{"formula": "WMoC2", "sg": "Pmm2", "xc": "PBE", "average volume per atom [Å³ per atom]": 10.4}
{"formula": "AlGa2BN4", "sg": "Pm, no. 6", "xc": "MACE-MPA-0 (machine-learned potential)", "average volume per atom [Å³ per atom]": 9.8}